compound  symmetry  case  method  remark  result  observed
Pt₈Sb  I4/mmm  -  r²SCAN  -  E_form -0.09 eV atom⁻¹  -
LuScSb2  R-3m  -  r2SCAN+rVV10  -  net spin moment 0.00 Bohr magnetons per atom  -
Cu(N₂)(AsF₆)  Pnma  non-spin-polarized  r2SCAN+rVV10  -  E_form -1.68 eV atom⁻¹  -
MgIr₃O₆  P2₁  -  r²SCAN  -  E_form -1.08 eV atom⁻¹  -
AuSi₇(P₂O₇)₈  P-1  -  HSE  the magnetic order is undecided  net spin moment 0.01 Bohr magnetons per atom  -
Ca₁₂Si₃O₁₆(OH)₄  P2₁2₁2  -  r²SCAN  -  E_form -2.93 eV atom⁻¹  -
HfTiMn₂FeSi  Cmc2₁  -  r²SCAN  -  theoretical band gap 0.00 eV  -
gamma′-trinickel aluminide  -  -  r²SCAN  -  ρ_calc 7.69 g/cc; energy relative to competing phases -34 meV atom⁻¹; atomisation energy per atom 4.81 eV atom⁻¹; electronic density of states at the Fermi level N(E_F) 0.51 per eV per atom  density = 7.5 g/cm³, cohesive energy = 4.62 eV per atom (L1_2)
Ga3Al4SbAs6  Imm2  interstitial H  r2SCAN, against HSE06's band edges  -  donor transition level below the conduction band minimum 1.13 eV; acceptor charge transition level referenced to the VBM 0.25 eV; depth of the deepest CTL from the closest band edge 0.25 eV; ΔE_form(H_i, q = +1) at the VBM 1.74 eV  -
Cd2Zn2PSeSBr  P2221  -  r²SCAN  -  net spin moment 0.00 Bohr magnetons per atom  -
MoB₂O₆  C2  -  r2SCAN+U  -  G-modulus 41 GPa; E-modulus 100 GPa  -
Ca3BN3  P4/mmm  -  DD-r2SCANH  -  theoretical band gap 1.93 eV  -
Bi₃Al₅O₁₂  Ia-3d  -  r²SCAN  -  cell volume per atom 11.5 A^3/atom  -
ordered ZnTe₀.₁₂₅Se₀.₅S₀.₃₇₅  P3m1  -  HSE  -  theoretical band gap 1.28 eV  -
ordered In₀.₂Al₀.₈N  P2₁  -  r²SCAN  -  G-modulus 115 GPa; E-modulus 288 GPa  -
Na2Ca2Th3N6  R-3m  -  r2SCAN+rVV10  -  E_form -1.38 eV atom⁻¹  -
ordered Cs₀.₅Li₀.₅BC₇  Pmmm  -  r²SCAN  with most of the surface rearranged  average surface energy of the equilibrium crystal shape 0.67 J/m2; fraction of the Wulff shape covered by the predominant {hkl} family 77 %; flatness of the equilibrium crystal habit 5.79; Wulff shape elongation 1.17; Wadell sphericity of the Wulff polyhedron 0.54; 5 nm particle formation energy -0.009 eV atom⁻¹  -
GeH₂TeO₆  P1  -  the RPA on parting layers (on PBEsol's orbitals, with r2SCAN+rVV10's spacing and relaxation)  -  RPA interlayer binding energy 36.1 meV Å⁻²  -
Th₂Ge₂SiTe  Amm2  -  r²SCAN  -  E_form -0.88 eV atom⁻¹  -
HfTaMn₂Co₄Sb₄  I-4  -  r²SCAN  -  ρ_calc 9.47 g/cc; energy relative to competing phases 32 meV atom⁻¹; atomisation energy per atom 4.48 eV atom⁻¹; electronic density of states at the Fermi level N(E_F) 0.30 per eV per atom  -
Ti₆AlGe (30-31) surface  P-6m2  -  r²SCAN  -  specific surface energy 2.06 J/m2  -
Tl₃NbO₄  Pmn2₁  -  HSE  -  theoretical band gap 2.76 eV  -
ZrAuGa  P-6m2  -  r²SCAN  -  net spin moment 0.00 Bohr magnetons per atom  -
K₂MgS₂  Ibam  -  HSE  -  theoretical smallest direct band-gap energy E_g,dir 4.16 eV  -